Calculated properties

Ba₄Cl₃F₅ (space group No. 6) | GGA-PBEsol | average volume per atom 23.0 Å^3/atom